First-principles data

LAK on r2SCAN geometries predicts that an O atom (bonded to 2 In and 2 Zn at 1.93 to 2.15 Å) in amorphous In-Ga-Zn oxide (In:Ga:Zn = 5:1:3) (defect-free, quenched sample 5) (remark: such values missed their lab check; a learned potential made the glass) has a NQCC C_Q for ¹⁷O of 2.74 MHz. rev-vdW-DF2//r2SCAN+rVV10 gives the reaction Et* + H* → C2H6 (ligand's removal by adsorbed hydrogen; following C2H6 → Et* + H*) on clean W(110) (A = 1.13 nm² per surface cell) (remark: not checked against measurements) an energy of reaction to the separated products of 1.00 eV, a reaction energy, final state = products on the surface before desorption of 0.77 eV and an E_des (product) of 0.24 eV. r2SCAN predicts that O_{F}–Vac_{F} in CaF2 (space group Fm-3m) (charge -1, C2v symmetry, local vibrational mode: the highest of 3) has a harmonic frequency of 477 cm-1 and a harmonic vibrational frequency with ¹⁸O substituted for ¹⁶O at the defect O atom of 459 cm-1. optB88-vdW//rev-vdW-DF2 predicts that the decomposition of MoOBr2* into MoBr2* and O* over the Mo/Si-terminated (110) facet of MoSi2 in its tetragonal phase (remark: the same calculation in rev-vdW-DF2 missed its lab check) has an ETS − EIS, with the adsorbed reactant as initial state of 0.96 eV. r2SCAN ΔSCF predicts that a Zn atom (with a share of the trapped electrons; neighbours O at 2.01, 2.01 and 2.04 Å; nearest metal Zn at 2.60 Å; 1.99 Å from the defect) at an O vacancy (charge 0; the missing O was bonded to 1 In and 3 Zn; nearest metals Zn at 1.7 Å, Zn at 1.9 Å, Zn at 2.0 Å, In at 2.6 Å and Zn at 3.1 Å) in amorphous InZnO_x (In/Zn = 1/5) (remark: not checked against measurements; a learned potential made the glass; it may ionize in a larger cell) has a XPS chemical shift ΔEb of the Zn 2p level relative to its mean in the defect-free film of -0.46 eV. RPBE//r2SCAN+rVV10 gives the reaction O-H* + O-Ni(iPr-amd)* → (O)2Ni* + HiPr-amd (later ligand exchange; following O-H* + Ni(iPr-amd)2 → O-Ni(iPr-amd)* + HiPr-amd; the grafted Ni is bonded to one O of the surface; iPr-amd = N,N'-diisopropylacetamidinato) on non-crystalline SiO2 with 4.1 surface OH per nm² (A = 1.45 nm² per surface cell) (remark: not checked against measurements; may be largely strain; one patch of a glass that a learned potential made) an energy of reaction to the separated products of 0.88 eV, a reaction energy, final state = products on the surface before desorption of -0.07 eV and an E_des (product) of 0.95 eV. DD-PBE0 on HSE06 geometries gives As_{Ga}–Vac_{Ga} in zinc-blende AsGa (charge 0, spin 1/2, about C1 symmetry, nucleus: As with 3 Ga at 2.42 to 2.45 Å, 3.66 Å from the atom with the most spin) (remark: probably depends on the cell's size; the isotropic part lacks core polarization) an A_iso(⁷⁵As) of 56.3 MHz and a ⁷⁵As dipolar hyperfine coupling A_dip (A∥ = A_iso + 2A_dip) of 12.7 MHz. HSE06-D3(BJ)//r2SCAN+rVV10 gives the reaction AsH2C(CH3)3(g) + CH3* → AsHC(CH3)3* + CH4(g) (exchange with a surface group; the molecule's H atom bonds to the surface group's C atom, and the rest of the molecule stays on the surface) at a surface In atom on otherwise clean 2×2 reconstruction of the InP(111)A face (next to an H-covered P atom, in-plane cell area 1.80 nm²) (remark: not checked against measurements) an activation barrier relative to the adsorbed state of 0.95 eV, a relative energy of the transition state (zero = separated reactants) of -0.08 eV and a backward barrier from the adsorbed products of 1.53 eV. r2SCAN+rVV10 gives the etch step (*Ge)2(*GeF)GeF + Cl2(g) → (*Ge)2GeClF + *GeClF (Cl2 breaking the Ge-Ge dimer bond) on F/Ge(100)-(2×1) with F-Ge-Ge-F dimers (simulation cell of 1.28 nm²) (remark: a state is metallic, and so sensitive to the k-mesh) a dipole change Δμ per cell along the outward surface normal (TS minus starting surface) of 0.20 e Å. ωB97M-V/SMD//B3LYP-D4 gives the aqueous cleavage of the Ge-O bond of Ge(SiH3)3-OH (a cluster model of SiGe) by H2O2 (keeping its O-O bond) (3 further explicit waters, etchant at 1 mol/L, direct path with no adduct) (remark: this method missed its lab check) a Gibbs energy change ΔG for forming the prereaction complex from the separated reactants at 25 °C of 21.2 kJ mol⁻¹, an activation free energy with respect to the isolated reactants at 25 °C (Ge–O scission with new Ge–O bond formation and 4 H transfers) of 100.9 kJ mol⁻¹ and a Gibbs free energy change from the separated reactants to the product complex at 25 °C of 18.8 kJ mol⁻¹. r2SCAN+rVV10 predicts that the reaction C2H5* + H* → C2H6(g) (recombinative desorption) at two bonded surface atoms (In-C2H5 and Sb-H) on otherwise bare InSb(110) (A = 1.80 nm² per surface cell) has a R(C-H) in the transition-state geometry, new bond of 1.68 angstrom, a d(In–C) at the TS (bond cleaved) of 2.37 angstrom, a d(Sb–H) at the TS (bond cleaved) of 2.02 angstrom and a lower bound on the imaginary vibrational wavenumber of the transition state of 1113 cm-1. HSE06 on r2SCAN+rVV10 geometries gives rocksalt-structured AlN with 8.33% of its cation sites taken by Sr and 8.33% by Si (σ = 0, single SQS configuration, Al40Sr4Si4N48) (remark: the same calculation in r2SCAN+rVV10 missed its lab check) a ΔE vs. wurtzite (B4) of 449.6 meV per formula unit. HSE06 predicts that C on O's site in MgO (space group Fm-3m) (net spin 0 μB at charge +4 and 1 μB at charge +3) (remark: it has rearranged away from the named sites; one charge is never the lowest (negative U); an unsure charge correction; the carrier changes its orbital on the way; such barriers missed their lab check, and real ones can be far lower) has a Marcus electron-capture barrier, q = +4 of 0.34 eV, a classical hole-capture energy barrier from the crossing of the configuration-coordinate curves, initial charge +3 of 0.00 eV and a Marcus hole-capture barrier, q = +3 of 0.01 eV. ωB97M-V/C-PCM//B3LYP-D4 predicts that the aqueous oxidation of the Si-Si bond of SiF3-SiF3 (a cluster model of silicon) by peracetic acid (3 further explicit waters, etchant at 1 mol/L, an alternative to the lowest path found, multistep oxidation) (remark: this method missed its lab check) has an overall free-energy barrier ΔG‡ (25 °C, largest climb from the reactants or any earlier minimum) of 31.4 kJ mol⁻¹. RPBE//r2SCAN+rVV10 gives the reaction 1/2 I2(g) → I(surface) on rearranged form of bare C54-TiSi2(001), after adsorbing 0.6 I per nm² (1.57 nm² cell) (remark: not checked against measurements) a mean reaction energy between zero coverage and this coverage of -1.40 eV. rev-vdW-DF2 gives the band of the antisymmetric Hf-O stretch of O bonded to three Hf (mixed with the symmetric Hf-O stretch of OH bonded to two Hf; the 3rd highest in wavenumber of 3 such; one mode per cell) at the reacting site after the step O-H* + HfCl4 → O-HfCl3* + HCl on hydroxylated monoclinic HfO2(001) slab carrying 7.6 bridging OH groups per square nanometer (in-plane cell area of 1.1 nm²) (remark: such values missed their lab check in r2SCAN+rVV10; the product may have lower forms; less sure, as it couples to atoms that were held) a harmonic vibrational frequency of 495 cm-1.